Simulation summary

* In₃GaAl₄Sb₇As in Pm: rSCAN (remark: doubtful: it includes the strain energy of another functional's geometry) E_mix (ref. In₃GaAl₄Sb₈ and In₃GaAl₄As₈, both Pm) 5.617 meV/atom